Simulation summary

At the r2SCAN+rVV10 level, gibbsite ATH shows a gravimetric heat capacity at constant volume (298 K) of 1.09 kJ/(kg K).

According to r2SCAN+rVV10, Bi4 Mg5 Sr1 in P$\bar{3}$m1, No. 164 has a gravimetric heat capacity at constant volume (298 K) of 0.228 kJ/(kg K).

At the r2SCAN level, C1 La1 N2 O2 Y1 in P3m1, No. 156 shows a gravimetric heat capacity at constant volume (298 K) of 0.433 kJ/(kg K).

At the r2SCAN+rVV10 level, Br4 Na2 Zn1 in Pnma, No. 62 shows a gravimetric heat capacity at constant volume (298 K) of 0.391 kJ/(kg K).